DFT results

formula & space group & case & theory & ionization potential [eV] & observed \\
\hline
orthorhombic SnO & Pmn2$_{1}$, No. 31 & nanosheet, number of layers: 1 & r²SCAN+rVV10 & 5.72 & SnO (P4/nmm): ionisation energy = 4.65 eV (film, p-type, measured in air, photoelectron spectroscopy in air) \\